Computed values

[r2SCAN+U] rhombohedral FeIn(BO3)2 in R-3, (10-14) face, top layer O, then O and FeInB2O2: out-of-plane displacement of outer oxygen atoms (positive away from the slab centre) = -0.02 Å